First-principles data

When the (331) surface of Co2ZnSi (space group Fm-3m) is calculated with r2SCAN meta-GGA, the workfunction is 4.6 eV.

We ran r2SCAN+rVV10 on the Tb2AgZn (110) surface (space group P4/mmm) and found that its workfunction is 3.5 eV.

When the (107) surface of Th3Cu4P4O2 (space group I4/mmm) is calculated with r2SCAN meta-GGA, the workfunction is 3.6 eV.

When the pyrochlore Bi2Ru2O7 (110) surface is calculated with r2SCAN meta-GGA, the workfunction is 4.6 eV.

When the Y2Cu2Cd (201) surface (space group P4/mbm) is calculated with r2SCAN meta-GGA, the workfunction is 3.5 eV.

We ran r2SCAN+rVV10 on the ScAg2 (001) surface (space group I4/mmm) and found that its workfunction is 4.5 eV.

We ran r2SCAN meta-GGA on the (111) surface of Y3Tl (space group Pm-3m) and found that its workfunction is 3.4 eV.

When the Ag3AuCd (10-1) surface (space group P2_1/m) is calculated with r2SCAN meta-GGA, the workfunction is 4.2 eV.

When the (103) surface of Hf2Ni2Pd (space group I4/mmm) (no spin) is calculated with r2SCAN meta-GGA, the workfunction is 4.4 eV.

When the CoTe2 (0001) surface (space group P-3m1) (non-spin-polarized) is calculated with r2SCAN+rVV10, the workfunction is 5.1 eV.

When the TbMgNi (101) surface (space group Cmcm) (non-spin-polarized) is calculated with r2SCAN meta-GGA, the workfunction is 3.6 eV.

We ran r2SCAN meta-GGA on the (101) surface of LaCuSbO (space group P4/nmm) and found that its workfunction is 3.5 eV.

We ran r2SCAN meta-GGA on the Sr2IrO4 (001) surface (space group I4/mmm) and found that its workfunction is 2.6 eV.

We ran r2SCAN meta-GGA on the DyNiGe2 (111) surface (space group Cmcm) (non-spin-polarized) and found that its workfunction is 4.2 eV.

We ran r2SCAN meta-GGA on the (11-20) surface of Nb2Co3Ga (space group P63/mmc) and found that its workfunction is 4.2 eV.

When the ScNi6Ge4 (11-26) surface (space group R-3m) is calculated with r2SCAN meta-GGA, the workfunction is 4.4 eV.